{"formula": "hydrogenated amorphous silicon carbide (SiC:H) with 42% H (modelled as Si40C44H60)", "case": "reaction Si-C + CH3OH → Si-OCH3 + H-C of one molecule with one Si-C bond, at the bond with the lowest transition state found", "xc": "rev-vdW-DF2 on r2SCAN+rVV10 geometries", "remark": "barely checked against measurements; the glass is a bond-switching model; probably about 0.2 eV too low, to judge by coupled cluster on molecules; the attacked bond doesn't fully break", "E_act with respect to the molecule's most favorable state next to the bond [eV]": 1.22}
{"formula": "Si(100)-(2×1):OH,H (1 OH + 1 H per dimer, all OH on one side of the row)", "case": "reaction O-H* + Si2Cl6 → O-Si(SiCl3)Cl2* + HCl (first ligand exchange; SiCl3 = trichlorosilyl), 1.18 nm² cell", "xc": "HSE06-D3(BJ)//r2SCAN+rVV10", "remark": "r2SCAN+rVV10 missed its lab check on barriers; a higher saddle may lie on the way; a lower path may exist", "energy barrier relative to the adsorbed reactants [eV]": 0.50, "energy of the transition state with respect to the infinitely separated reactants [eV]": -0.24, "reverse activation energy relative to the adsorbed products [eV]": 0.68, "largest energy rise from any state to any later state along the reaction coordinate, including product desorption [eV]": 0.50}
{"formula": "AlN(10-10) surface without adsorbates", "case": "reaction Al(CH3)3(g) → Al(CH3)2* + CH3* (dissociative adsorption; Al(CH3)2 goes to the N atom and CH3 to the Al atom) at two top atoms that face each other across a trough (bare Al and bare N), 1.23 nm² cell", "xc": "rev-vdW-DF2//r2SCAN+rVV10", "remark": "r2SCAN+rVV10 missed its lab check on barriers; the saddle may be that of another motion", "activation barrier relative to the adsorbed state [eV]": 0.40, "TS energy vs. separated reactants [eV]": -2.31, "reverse barrier [eV]": 0.72}
{"formula": "amorphous InGaZnO4 with 6.9 OH per nm²", "case": "reaction O-H* + SiCl4 → O-SiCl3* + HCl (first ligand exchange), 1.16 nm² cell", "xc": "r2SCAN+rVV10", "remark": "this method missed its lab check on barriers; a higher saddle may lie on the way; one patch of a glass that a learned potential made", "energy barrier relative to the adsorbed reactants [eV]": 0.92, "energy of the transition state with respect to the infinitely separated reactants [eV]": -0.32, "reverse activation energy relative to the adsorbed products [eV]": 0.92, "largest energy rise from any state to any later state along the reaction coordinate, including product desorption [eV]": 0.92}
{"formula": "otherwise H-covered 3C-SiC(001)-2×1", "case": "reaction SiH2Cl* + H* → SiH2* + HCl(g) (elimination from an adsorbed fragment; the group's Cl leaves with the other site's H, and its Si atom bonds to that site) at the two atoms of one dimer (Si-SiH2Cl and Si-H), 1.52 nm² cell", "xc": "HSE06-D3(BJ)//r2SCAN+rVV10", "remark": "not checked against measurements; a higher saddle may lie on the way; other bonds change too", "activation energy [eV]": 2.87, "reverse activation energy from the adsorbed products [eV]": 0.30}
{"formula": "glassy AlOF", "case": "ligand transfer F* + HI → I* + HF, which hands I to a top Al atom (originally bonded to 4 F and 2 O), 1.39 nm² cell", "xc": "HSE06-D3(BJ)//r2SCAN+rVV10", "remark": "r2SCAN+rVV10 missed its lab check on barriers; a higher saddle may lie on the way; a lower path may exist; one site of one small amorphous model; the barrier may be largely the molecule's release from another site; the starting site has a lower form", "activation barrier relative to the adsorbed state [eV]": 1.03, "ETS relative to the separated reactants [eV]": 0.26, "reverse activation energy from the adsorbed products [eV]": 0.03, "maximum energy climb along the path through desorption, from any state to a later one [eV]": 1.03}
{"formula": "α-quartz SiO2(0001) with 9.7 geminal silanols per nm²", "case": "etch step (*O)SiF3 + PF3(g) → *OPF2 + SiF4(g) (PF3 breaking the last Si-O back bond; once the site has reacted with 1 HF), 1.44 nm² cell", "xc": "HSE06-D3(BJ)//r2SCAN+rVV10 with a ωB97M-V cluster correction", "remark": "r2SCAN+rVV10 missed its lab check on barriers", "activation barrier relative to the adsorbed reactants [eV]": 2.46, "ETS (relative to separated reactants) [eV]": 2.28, "reverse activation energy relative to the adsorbed products [eV]": 2.13, "overall activation barrier including desorption (largest uphill energy difference from any state to a later one) [eV]": 2.46}
{"formula": "(0001) face of β-Si₃N₄ bearing 6.0 NH₂ and 6.0 NH per 100 Å²", "case": "reaction N-Zr(NMe2)3* + NH3 + NH3 → N-Zr(NH2)(NMe2)2* + HNMe2 + NH3 (co-reactant's ligand exchange; following N-H* + Zr(NMe2)4 → N-Zr(NMe2)3* + HNMe2; the grafted Zr is bonded to one NH and one NH2 of the surface), 1.50 nm² cell", "xc": "rev-vdW-DF2//r2SCAN+rVV10", "remark": "r2SCAN+rVV10 missed its lab check on barriers", "energy barrier relative to the adsorbed reactants [eV]": 0.88, "energy of the transition state with respect to the infinitely separated reactants [eV]": 0.02, "reverse activation energy relative to the adsorbed products [eV]": 0.63, "largest energy rise from any state to any later state along the reaction coordinate, including product desorption [eV]": 1.06}
{"formula": "ZrO₂ glass", "case": "reaction Zr-O + HBr → Zr-Br + H-O of one molecule with one Zr-O bond, at one 1.96 Å bond picked for a low transition state, with the attacked Zr bonded to 6 O, and the leaving O to 2 Zr at an angle of 146° to the bond", "xc": "r2SCAN on r2SCAN+rVV10 geometries", "remark": "barely checked against measurements; a learned potential made the glass; other bonds change too; probably about 0.2 eV too low, to judge by coupled cluster on molecules; the search is unsure in glasses with a metal; next to no barrier is left with zero-point energy", "E_act with respect to the molecule's most favorable state next to the bond [eV]": 0.05}
{"formula": "SiOₓ glass (x = 1.75, simulated as Si₄₀O₇₀)", "case": "reaction Si-O + HCl → Si-Cl + H-O of one molecule with one Si-O bond, at the bond with the lowest transition state found", "xc": "r2SCAN+rVV10", "remark": "barely checked against measurements; the glass is a bond-switching model; probably about 0.2 eV too low, to judge by coupled cluster on molecules", "E_act with respect to the molecule's most favorable state next to the bond [eV]": 0.59}
{"formula": "LiF(100)", "case": "ligand transfer F* + BFCl2 → Cl* + BF2Cl, which hands Cl to a top Li atom (originally bonded to 5 F), 1.18 nm² cell", "xc": "RPBE//r2SCAN+rVV10", "remark": "r2SCAN+rVV10 missed its lab check on barriers; a higher saddle may lie on the way; a lower path may exist; the saddle covers only a later part of the step", "activation barrier relative to the adsorbed state [eV]": 0.27, "ETS relative to the separated reactants [eV]": 0.21}
{"formula": "Ge(111) terminated with one H per outermost Ge atom", "case": "etch step (*Ge)3Ge(CH3) + HCl(g) → (*Ge)2GeCl(CH3) + *GeH (HCl breaking the Ge-Ge back bond), 1.25 nm² cell", "xc": "rev-vdW-DF2//r2SCAN+rVV10", "remark": "r2SCAN+rVV10 missed its lab check on barriers; a lower path may exist", "activation barrier relative to the adsorbed state [eV]": 1.65, "ETS relative to the separated reactants [eV]": 1.49, "reverse barrier [eV]": 1.02, "maximum energy climb along the reaction path, from any state to a later one [eV]": 1.65}
{"formula": "clean GaAs(001)-c(4×4)β surface", "case": "reaction NH3(g) → NH2* + H* (dissociative adsorption) at the two atoms of one dimer (bare As and bare As), the dimer is the middle one of its block, 1.28 nm² cell", "xc": "rev-vdW-DF2//r2SCAN+rVV10", "remark": "r2SCAN+rVV10 missed its lab check on barriers", "activation barrier relative to the adsorbed state [eV]": 2.23, "TS energy vs. separated reactants [eV]": 1.98}
{"formula": "CaMgSi₂O₆ glass", "case": "reaction Ca-O + NH3 → Ca-NH2 + H-O of one molecule with one Ca-O bond, at one 2.41 Å bond picked as typical, with the attacked Ca bonded to 7 O, and the leaving O to 1 Si and 3 Ca at angles of 98°, 101° and 161° to the bond", "xc": "rev-vdW-DF2 on r2SCAN+rVV10 geometries", "remark": "barely checked against measurements; a learned potential made the glass; other bonds change too; probably about 0.2 eV too low, to judge by coupled cluster on molecules; the search is unsure in glasses with a metal; the attacked bond doesn't fully break", "E_act with respect to the molecule's most favorable state next to the bond [eV]": 1.36}
{"formula": "otherwise clean (110)-oriented GaAs surface", "case": "reaction H* + H* → H2(g) (recombinative desorption) at two bonded surface atoms (Ga-H and P-H), 1.35 nm² cell", "xc": "HSE06-D3(BJ)//r2SCAN+rVV10", "remark": "r2SCAN+rVV10 missed its lab check on barriers; a higher saddle may lie on the way", "activation energy [eV]": 1.77, "reverse activation energy from the adsorbed products [eV]": 1.33}
{"formula": "OH/H₂O-terminated GaN(0001) (3:1 ratio, one ligand on every top Ga)", "case": "etch step *Ga + *OH + HF(g) + H2O(g) → *Ga-F + H2O(g) + H2O(g) (HF turning OH into H2O, with H2O as the proton's relay), 1.05 nm² cell", "xc": "RPBE//r2SCAN+rVV10", "remark": "not checked against measurements; a barrierless path may exist; a lower path may exist; other bonds change too; the polar slab has an unscreened field; the surface is metastable, as it has a lower form", "activation barrier relative to the adsorbed state [eV]": 0.82}
{"formula": "ScF3(100) at its sixfold site", "case": "ligand transfer F* + BCl3 → Cl* + BFCl2, which hands Cl to a top Sc atom (originally bonded to 6 F), 1.62 nm² cell", "xc": "HSE06-D3(BJ)//r2SCAN+rVV10", "remark": "r2SCAN+rVV10 missed its lab check on barriers", "activation barrier relative to the adsorbed state [eV]": 0.34, "ETS relative to the separated reactants [eV]": -0.83, "reverse activation energy from the adsorbed products [eV]": 0.96, "maximum energy climb along the path through desorption, from any state to a later one [eV]": 1.29}
{"formula": "hydroxylated monoclinic HfO₂(-111), with 2.3 terminal OH and 2.3 bridging OH per nm²", "case": "reaction O-H* + Si2H6 → O-SiH3* + SiH4 (first ligand exchange), 1.31 nm² cell", "xc": "RPBE//r2SCAN+rVV10", "remark": "r2SCAN+rVV10 missed its lab check on barriers", "activation barrier, largest rise from a minimum to a saddle [eV]": 0.90, "energy of the transition state with respect to the infinitely separated reactants [eV]": 1.17, "Eb,rev (largest rise from a minimum to a transition state) [eV]": 1.63, "largest energy rise from any state to any later state along the reaction coordinate, including product desorption [eV]": 1.17}
{"formula": "LaF₃(0001) facet", "case": "ligand transfer F* + CF3COOH → CF3COO* + HF, which hands CF3COO to a top La atom (originally bonded to 9 F), 1.33 nm² cell", "xc": "rev-vdW-DF2//r2SCAN+rVV10", "remark": "r2SCAN+rVV10 missed its lab check on barriers; a lower path may exist; the barrier may be largely the molecule's release from another site; the saddle covers only part of the step; the saddle may be that of another motion", "activation barrier relative to the adsorbed state [eV]": 0.52, "ETS relative to the separated reactants [eV]": -0.40, "reverse activation energy from the adsorbed products [eV]": 0.36, "maximum energy climb along the path through desorption, from any state to a later one [eV]": 0.77}
{"formula": "a-Si₂N₂O slab carrying 1.7 NH₂, 3.4 OH and 3.4 NH per nm² of surface", "case": "etch step (*N)(*O)2SiF + HCl(g) → (*N)(*O)SiClF + *OH (HCl breaking the Si-O back bond), at the Si that starts bonded to F at 1.59, O at 1.62, O at 1.62 and N at 1.70 Å, whose 1.62 Å bond breaks, 1.18 nm² cell", "xc": "RPBE//r2SCAN+rVV10", "remark": "r2SCAN+rVV10 missed its lab check on barriers; a proton is already shared or passed in the adsorbed state; its edge-sharing tetrahedra may be unusually reactive; one patch of a glass that a learned potential made; one site of one small amorphous model; the surface is metastable, as it has a lower form", "activation barrier relative to the adsorbed reactants [eV]": 1.59}
{"formula": "clean Ti(0001)", "case": "etch step CH3Cl(g) → CH3 (on 3 Ti) + Cl (on 3 Ti) (CH3Cl breaking its C-Cl bond), 1.19 nm² cell", "xc": "rev-vdW-DF2//r2SCAN+rVV10", "remark": "not checked against measurements; its electronic state is in doubt; r2SCAN+rVV10's magnetism here may be an artefact; the saddle may be that of another motion", "activation barrier relative to the adsorbed state [eV]": -0.02, "ETS relative to the separated reactants [eV]": -0.64, "reverse barrier [eV]": 3.59}
{"formula": "clean Cu(100)", "case": "reaction H2 → H* + H* (dissociative adsorption), 1.01 nm² cell", "xc": "rev-vdW-DF2//r2SCAN+rVV10", "remark": "r2SCAN+rVV10 missed its lab check on barriers", "activation barrier relative to the adsorbed state [eV]": 0.39, "TS energy vs. separated reactants [eV]": 0.44, "reverse barrier [eV]": 0.75, "overall barrier height, largest energy difference between any state and a later, higher one [eV]": 0.44}
{"formula": "clean (2×2)-reconstructed InN(0001) with indium adatoms", "case": "reaction HCl(g) → Cl* + H* (dissociative adsorption; Cl goes to the In adatom and H to the In rest atom) at an adatom and the nearest rest atom (bare In and bare In), 1.30 nm² cell", "xc": "RPBE//r2SCAN+rVV10", "remark": "r2SCAN+rVV10 missed its lab check on barriers; a barrierless path may exist; the path was followed in a higher electronic state; the surface has already gained unpaired spins", "activation barrier relative to the adsorbed state [eV]": 0.17}
{"formula": "hydrogenated amorphous silicon, with 10% H (modelled as H12Si108)", "case": "reaction Si-H + NH3 → Si-NH2 + H2 of one molecule with one Si-H bond, mean over 3 typical bonds", "xc": "r2SCAN on r2SCAN+rVV10 geometries", "remark": "barely checked against measurements; a learned potential made the glass; probably about 0.2 eV too low, to judge by coupled cluster on molecules; counts from a state in which the molecule or bond has already parted; at some sites the molecule is no longer intact at the start; at some sites it includes the molecule's move from another atom, where it may react more easily", "E_act with respect to the molecule's most favorable state next to the bond [eV]": 0.81}